We ran PBEsol on the (10-10) face of trigonal SnGe [P-3m1, #164] (hydrogen-terminated film, 7.4 Å thick) and found that its distance between the film's outermost nuclei other than H is 5.195 Å and its shortest distance between two atoms other than H is 2.447 Å.

We ran PBEsol on the (111) surface of diamond cubic Si [Fd-3m] (12.6 Å film, hydrogen-capped) and found that its distance between the film's outermost nuclei other than H is 10.15 Å and its shortest distance between two atoms other than H is 2.348 Å.

When the (110) face of 3C-SiC [F-43m, #216] (hydrogen-terminated film, 12.3 Å thick) is calculated with r2SCAN, the distance between the film's outermost nuclei other than H is 10.75 Å and the shortest distance between two atoms other than H is 1.864 Å.

When the (010) face of orthorhombic Ge5Si [Imm2, #44] (hydrogen-terminated film, 6.0 Å thick) is calculated with PBEsol, the distance between the film's outermost nuclei other than H is 3.902 Å and the shortest distance between two atoms other than H is 2.391 Å.

We ran PBEsol on the (10-11) face of rhombohedral SiSn [R-3m, #166] (hydrogen-terminated film, 14.3 Å thick) and found that its distance between the film's outermost nuclei other than H is 13.43 Å and its shortest distance between two atoms other than H is 2.378 Å.

We ran r2SCAN on the (11-20) face of wurtzite SiGe (hydrogen-terminated film, 9.9 Å thick) and found that its distance between the film's outermost nuclei other than H is 7.752 Å and its shortest distance between two atoms other than H is 2.382 Å.

When the (110) face of gray tin (Sn) (hydrogen-terminated film, 4.7 Å thick) is calculated with LDA, the distance between the film's outermost nuclei other than H is 2.200 Å and the shortest distance between two atoms other than H is 2.762 Å.

We ran PBE on the (11-20) face of trigonal Si3Ge2Sn [P3m1, #156] (hydrogen-terminated film, 4.1 Å thick) and found that its distance between the film's outermost nuclei other than H is 2.221 Å and its shortest distance between two atoms other than H is 2.359 Å.

When the (11-20) surface of SnGeSi [P3m1] (8.3 Å film, hydrogen-capped) is calculated with r2SCAN, the distance between the film's outermost nuclei other than H is 6.449 Å and the shortest distance between two atoms other than H is 2.389 Å.

We ran PBEsol on the (0001) face of 4H-Ge (hydrogen-terminated film, 6.6 Å thick) and found that its distance between the film's outermost nuclei other than H is 4.003 Å and its shortest distance between two atoms other than H is 2.442 Å.

We ran PBEsol on the (11-20) face of trigonal Ge3Si [P3m1, #156] (hydrogen-terminated film, 9.9 Å thick) and found that its distance between the film's outermost nuclei other than H is 7.931 Å and its shortest distance between two atoms other than H is 2.393 Å.

We ran PBEsol on the (11-20) face of trigonal SnSi2Ge3 [P3m1, #156] (hydrogen-terminated film, 4.1 Å thick) and found that its distance between the film's outermost nuclei other than H is 2.203 Å and its shortest distance between two atoms other than H is 2.387 Å.

When the (100) face of monoclinic SnSi3 [C2/m, #12] (hydrogen-terminated film, 6.6 Å thick) is calculated with r2SCAN, the distance between the film's outermost nuclei other than H is 4.392 Å and the shortest distance between two atoms other than H is 2.349 Å.

When the (010) surface of SnSi5 [Imm2] (17.8 Å film, hydrogen-capped) is calculated with PBEsol, the distance between the film's outermost nuclei other than H is 16.06 Å and the shortest distance between two atoms other than H is 2.343 Å.

We ran r2SCAN on the (11-20) face of trigonal Si2GeSn [P3m1, #156] (hydrogen-terminated film, 6.2 Å thick) and found that its distance between the film's outermost nuclei other than H is 4.208 Å and its shortest distance between two atoms other than H is 2.356 Å.

When the (11-20) surface of SnGe3 [R3m] (8.4 Å film, hydrogen-capped) is calculated with PBEsol, the distance between the film's outermost nuclei other than H is 6.417 Å and the shortest distance between two atoms other than H is 2.447 Å.

We ran LDA on the (100) face of monoclinic Ge4Si [C2/m, #12] (hydrogen-terminated film, 5.7 Å thick) and found that its distance between the film's outermost nuclei other than H is 4.498 Å and its shortest distance between two atoms other than H is 2.370 Å.

We ran PBEsol on the (110) face of cubic diamond (C) (hydrogen-terminated film, 10.1 Å thick) and found that its distance between the film's outermost nuclei other than H is 8.755 Å and its shortest distance between two atoms other than H is 1.519 Å.

When the (11-20) face of trigonal SnSi2 [P3m1, #156] (hydrogen-terminated film, 4.1 Å thick) is calculated with PBEsol, the distance between the film's outermost nuclei other than H is 2.219 Å and the shortest distance between two atoms other than H is 2.343 Å.

We ran PBEsol on the (100) surface of SnSiGe2 [Pmn21] (4.1 Å film, hydrogen-capped) and found that its distance between the film's outermost nuclei other than H is 2.159 Å and its shortest distance between two atoms other than H is 2.380 Å.

When the (11-20) face of rhombohedral GeSi3 [R3m, #160] (hydrogen-terminated film, 9.7 Å thick) is calculated with PBEsol, the distance between the film's outermost nuclei other than H is 7.786 Å and the shortest distance between two atoms other than H is 2.339 Å.

When the (110) face of zinc-blende SnC (hydrogen-terminated film, 5.4 Å thick) is calculated with r2SCAN, the distance between the film's outermost nuclei other than H is 3.554 Å and the shortest distance between two atoms other than H is 2.164 Å.